DFT results

AuCu3-type YbIn₃ by r2SCAN => enthalpy of formation -0.5 eV atom⁻¹